Simulation summary

rhombohedral Fe₂Zn₁₁O₁₄ (R3m) was studied in LDA+U, where its twist of the spin spiral, by the generalised Bloch theorem equals 373 ° per nm.
hexagonal V₄SbTe₃ (P6₃/mmc) was studied in DFT-LDA, where its twist of the spin spiral, by the generalised Bloch theorem equals 0 ° per nm.
CuMn3O4 (C2/m) was studied in LDA+U, where its twist of the spin spiral, by the generalised Bloch theorem equals 471 ° per nm.
orthorhombic Mn₂Ca₂LiP₃ (Cmcm) was studied in LDA+U, where its twist of the spin spiral, by the generalised Bloch theorem equals 225 ° per nm.
Within LDA+U, orthorhombic VAl₂O₄ (Pmmn) is found to have a twist of the spin spiral, by the generalised Bloch theorem of 230 ° per nm.
Mn2CoGe (I-4m2) was studied in DFT-LDA, where its twist of the spin spiral, by the generalised Bloch theorem equals 205 ° per nm.
Within LDA+U, BaCuO2 (Cmcm) is found to have a twist of the spin spiral, by the generalised Bloch theorem of 447 ° per nm.
Within LDA+U, rock-salt CrN (Fm-3m) is found to have a twist of the spin spiral, by the generalised Bloch theorem of 0 ° per nm.
Within LDA+U, rhombohedral Fe₆TeO₁₂ (R-3) is found to have a twist of the spin spiral, by the generalised Bloch theorem of 296 ° per nm.
Within LDA+U, monoclinic MoFe₂O₆ (Cc) is found to have a twist of the spin spiral, by the generalised Bloch theorem of 265 ° per nm.
trigonal GaZnFe (P-3m1) was studied in DFT-LDA, where its twist of the spin spiral, by the generalised Bloch theorem equals 0 ° per nm.